* amorphous Si93Zr7 oxynitride with 71% N: r2SCAN with HSE06's shift (remark: a learned potential made the glass) theoretical Tauc optical gap 3.73 eV, refractive index n at λ = 633 nm 1.963
* 62.4ZnO-12.7In2O3-22SnO2-2.9Ga2O3 glass (mol%): r²SCAN (remark: a learned potential made the glass) total dielectric constant (electronic + ionic) 14.5
* amorphous Nb21Te79 oxide: r²SCAN (remark: a learned potential made the glass) total dielectric constant (electronic + ionic) 25.8
* amorphous Zr72La18Sc10 oxide: r2SCAN+rVV10 (remark: a learned potential made the glass) gravimetric density 5.570 g/cc, modulus of elasticity 125 GPa, avg. CN of cations 6.55, average bond length d_avg 2.207 Å, E_form -3.71 eV per atom